Calculated properties

At the r2SCAN meta-GGA level, an O vacancy near the interface of amorphous SiO2 on amorphous InGaZnO4 (model 2) (4.4 Å into the amorphous SiO2 from interface 2, at a site bonded to 2 Si) (remark: one site in one model; one charge is only metastable; the same calculation in HSE06 missed its lab check) shows a defect level (+2/+1) above EV of a-InGaZnO4 of 1.82 eV and a defect level (+1/0) above EV of a-InGaZnO4 of -0.14 eV. According to HSE06 hybrid DFT, an O vacancy with added H and F near the interface of amorphous Al2O3 on amorphous InGaZnO4 (within non-crystalline InGaZnO4, 2.4 Å from interface no. 1) (remark: one site in one model; one charge is only metastable; the glass itself may hold the carrier; this method missed its lab check) has a defect level (+2/0) above EV of a-InGaZnO4 of 3.31 eV.